Cr3MnSe8 (R-3m), -4.5% biaxial strain in the (0001) plane, other dimensions held | vdW-DF2 | density of electronic states g(E) within roughly 0.4 eV on either side of the Fermi level 0.516 states/eV per atom | electron spin polarization in an energy window around E_F 60.74 % | largest local spin magnetic moment μ_spin 2.830 Bohr magnetons
orthorhombic CoGa2O6 (Pnnm), opposite spins on successive (001) layers | GGA-PBEsol | density of electronic states g(E) within roughly 0.4 eV on either side of the Fermi level 0.603 states/eV per atom | largest local spin magnetic moment μ_spin 1.161 Bohr magnetons | energy relative to the ferromagnetically initialized state 78.89 meV per Co atom
fcc zirconium | GGA-PBEsol | density of electronic states g(E) within roughly 0.4 eV on either side of the Fermi level 1.426 states/eV per atom | highest zone-center phonon frequency of the computed cell 187.2 cm⁻¹
orthorhombic Ti6NbAl5 (Cmmm), +1.6% biaxial strain parallel to (010) | GGA-PBEsol | density of electronic states g(E) within roughly 0.4 eV on either side of the Fermi level 0.898 states/eV per atom | energy relative to the unstrained structure 6.159 meV per atom | half-trace of the in-plane stress tensor (compression negative) 3.670 GPa